Within HSE06, a neutral aluminum vacancy (site 2 of 2) in ScAl$_5$N$_6$ in P31m, trigonal (36 atoms per supercell) is found to have a mean outward shift of the defect site's first shell of neighbours of 0.130 Å and a largest shift of a host atom of 0.201 Å. A neutral Se vacancy in Pb3S2Se in P4/mmm (24-atom cell) was studied in r2SCAN, where its mean outward shift of the defect site's first shell of neighbours equals -0.071 Å and its largest shift of a host atom equals 0.436 Å. Within r2SCAN, a neutral zirconium-on-antimony antisite in Zr$_{10}$AlSnSb$_4$ in C2, monoclinic (32 atoms per supercell) is found to have a mean outward shift of the defect site's first shell of neighbours of -0.021 Å and a largest shift of a host atom of 0.126 Å. Within r2SCAN, a neutral arsenic vacancy (site 1 of 5) in Ga$_4$Al$_2$As$_5$Sb in P1, triclinic (24 atoms per supercell) is found to have a mean outward shift of the defect site's first shell of neighbours of -0.177 Å and a largest shift of a host atom of 0.577 Å. Within r2SCAN, a neutral cobalt vacancy in ScCoPdAl in F-43m, cubic (32 atoms per supercell) is found to have a mean outward shift of the defect site's first shell of neighbours of -0.005 Å and a largest shift of a host atom of 0.094 Å. A neutral tungsten vacancy (site 3 of 7) in Ta$_4$NbW$_{11}$ in P-4m2, tetragonal (32 atoms per supercell) was studied in r2SCAN, where its mean outward shift of the defect site's first shell of neighbours equals -0.028 Å and its largest shift of a host atom equals 0.117 Å. A neutral actinium vacancy in Na$_2$AcYS$_4$ in P2/m, monoclinic (32 atoms per supercell) was studied in r2SCAN, where its mean outward shift of the defect site's first shell of neighbours equals -0.022 Å and its largest shift of a host atom equals 0.196 Å. Within r2SCAN, a neutral nickel vacancy (12-fold site) in SrNi$_6$P$_2$ in P4/mmm, tetragonal (36 atoms per supercell) is found to have a mean outward shift of the defect site's first shell of neighbours of -0.055 Å and a largest shift of a host atom of 0.137 Å. A neutral gadolinium-on-aluminum antisite in gadolinium aluminate in R-3c, rhombohedral (40 atoms per supercell) was studied in PBEsol, where its mean outward shift of the defect site's first shell of neighbours equals 0.227 Å and its largest shift of a host atom equals 0.311 Å. Within r2SCAN, a neutral oxygen vacancy (4-fold site) in Sr$_2$HfPtO$_6$ in C2/m, monoclinic (30 atoms per supercell) is found to have a mean outward shift of the defect site's first shell of neighbours of -0.116 Å and a largest shift of a host atom of 0.328 Å. Within r2SCAN, a neutral zinc vacancy (site 1 of 4) in Zn$_2$SSe in Pmc2$_1$, orthorhombic (32 atoms per supercell) is found to have a mean outward shift of the defect site's first shell of neighbours of -0.093 Å and a largest shift of a host atom of 0.166 Å. Within r2SCAN, a neutral tin-on-indium antisite in Ni$_3$InSnS$_2$ in R-3m, rhombohedral (28 atoms per supercell) is found to have a mean outward shift of the defect site's first shell of neighbours of -0.033 Å and a largest shift of a host atom of 0.041 Å. Within r2SCAN, a neutral Cu-on-Al antisite in Sc4Ag2CuAl in R-3m (32-atom cell) is found to have a mean outward shift of the defect site's first shell of neighbours of -0.013 Å and a largest shift of a host atom of 0.086 Å. A neutral silver vacancy in BaTbAgTe$_3$ in Cmcm, orthorhombic (36 atoms per supercell) was studied in PBEsol (remark: not the ground state), where its mean outward shift of the defect site's first shell of neighbours equals -0.083 Å and its largest shift of a host atom equals 0.120 Å. Within r2SCAN, a neutral Ti vacancy in TiV2NiSi2 in R-3m (24-atom cell) is found to have a mean outward shift of the defect site's first shell of neighbours of -0.036 Å and a largest shift of a host atom of 0.067 Å. Within r2SCAN, a neutral scandium-on-zinc antisite in ScHfZn$_2$ in P4/mmm, tetragonal (32 atoms per supercell) is found to have a mean outward shift of the defect site's first shell of neighbours of 0.099 Å and a largest shift of a host atom of 0.143 Å. Within r2SCAN, a neutral cesium vacancy in cesium magnesium bromide in P6$_3$/mmc, hexagonal (30 atoms per supercell) is found to have a mean outward shift of the defect site's first shell of neighbours of 0.027 Å and a largest shift of a host atom of 0.037 Å. A neutral tin-on-lead antisite in PbSn$_2$S$_3$ in P-1, triclinic (36 atoms per supercell) was studied in r2SCAN, where its mean outward shift of the defect site's first shell of neighbours equals -0.069 Å and its largest shift of a host atom equals 0.104 Å. Within r2SCAN, a neutral Ni vacancy (8-fold site) in Ni3Si4 in P-1 (35-atom cell) is found to have a mean outward shift of the defect site's first shell of neighbours of -0.050 Å and a largest shift of a host atom of 0.190 Å. Within r2SCAN, a neutral hafnium-on-scandium antisite in Sc$_2$HfB$_6$ in P6/mmm, hexagonal (27 atoms per supercell) is found to have a mean outward shift of the defect site's first shell of neighbours of -0.002 Å and a largest shift of a host atom of 0.004 Å. A neutral Mg vacancy (next to 10 Mg and 2 Y) in Mg5Y in R32 (24-atom cell) was studied in r2SCAN, where its mean outward shift of the defect site's first shell of neighbours equals -0.007 Å and its largest shift of a host atom equals 0.162 Å. A neutral copper vacancy in BaCuBi in P6$_3$/mmc, hexagonal (24 atoms per supercell) was studied in r2SCAN, where its mean outward shift of the defect site's first shell of neighbours equals -0.001 Å and its largest shift of a host atom equals 0.053 Å. Within r2SCAN, a neutral zirconium vacancy in cadmium hexafluorozirconate in Fm-3m, cubic (32 atoms per supercell) is found to have a mean outward shift of the defect site's first shell of neighbours of 0.205 Å and a largest shift of a host atom of 0.205 Å. Within r2SCAN, a neutral gallium-on-copper antisite (site 2 of 2) in Cu$_2$GaAlO$_4$ in Pmma, orthorhombic (32 atoms per supercell) is found to have a mean outward shift of the defect site's first shell of neighbours of 0.097 Å and a largest shift of a host atom of 0.099 Å.